Calculated properties

We ran r2SCAN on rhombohedral LaFe6Pt2TlSb24 (space group R-3) and found that its density is 8.47 g/cm³, its energy above competing phases is 26 meV/atom and its cohesive energy is 3.30 eV/atom. We ran r2SCAN+rVV10 on hexagonal Cu3Ta7O19 (space group P63/m) and found that its density is 8.68 g/cm³, its energy above competing phases is 19 meV/atom and its cohesive energy is 7.02 eV/atom. When TaAsS (space group Immm) is calculated with r2SCAN+rVV10, the density is 9.16 g/cm³, the energy above competing phases is 151 meV/atom, the cohesive energy is 5.54 eV/atom and the states at Fermi level is 0.57 per eV per atom. We ran r2SCAN+rVV10 on NaAlF4 (space group Cmcm) and found that its density is 3.00 g/cm³, its energy above competing phases is 7 meV/atom and its cohesive energy is 5.04 eV/atom.